Simulation summary

Task: estimate the r2SCAN+rVV10 result for Na2TeO4 (Pbcn).
Answer: magnetization M 0.00 Bohr magnetons per atom

Task: estimate the DFT (r2SCAN) result for InRhVO6 (Pm, no. 6) (remark: the magnetic order is undecided).
Answer: magnetization M 0.06 Bohr magnetons per atom

Task: estimate the DFT (r2SCAN) result for Fe5GeO8 (F-43m, no. 216).
Answer: magnetization M 0.86 Bohr magnetons per atom

Q: What does r2SCAN+U give for CuO2 (copper peroxide) (Pbca, no. 61)?
A: The magnetization M is 0.00 Bohr magnetons per atom.

Task: estimate the DFT (r2SCAN) result for Al3O4 (P21/c, no. 14).
Answer: magnetization M 0.00 Bohr magnetons per atom

Task: estimate the r2SCAN+U result for Cu5MnO4 (P4/mmm).
Answer: magnetization M 0.00 Bohr magnetons per atom

Task: estimate the r2SCAN+rVV10 result for ZnCr2ZrSe6 (Pmma) (remark: the magnetic order is undecided).
Answer: magnetization M 0.45 Bohr magnetons per atom

Q: What does DFT (r2SCAN) give for Ca2Ru3Ir2B4 (Fmmm, no. 69)?
A: The magnetization M is 0.00 Bohr magnetons per atom.

Task: estimate the r2SCAN+U result for InTiO3 (P-1) (remark: the magnetic order is undecided).
Answer: magnetization M 0.00 Bohr magnetons per atom

Q: What does r2SCAN+U give for TiW2O6 (P-421m, no. 113)?
A: The magnetization M is 0.00 Bohr magnetons per atom.

Task: estimate the DFT (r2SCAN) result for Pd8Pb (I4/mmm, no. 139).
Answer: magnetization M 0.00 Bohr magnetons per atom

Task: estimate the r2SCAN+rVV10 result for ordered InTe0.5S2.5 (Cm, no. 8).
Answer: magnetization M 0.00 Bohr magnetons per atom

Task: estimate the r2SCAN+U result for RuV2O5 (P1, no. 1).
Answer: magnetization M 0.25 Bohr magnetons per atom

Q: What does rev-vdW-DF2 give for BiInTe2 (R-3m, no. 166)?
A: The magnetization M is 0.00 Bohr magnetons per atom.

Task: estimate the DFT (r2SCAN) result for Li3CaMnN3 (R-3).
Answer: magnetization M 0.00 Bohr magnetons per atom

Task: estimate the DFT (r2SCAN) result for MgCdZnO3 (Cc, no. 9).
Answer: magnetization M 0.00 Bohr magnetons per atom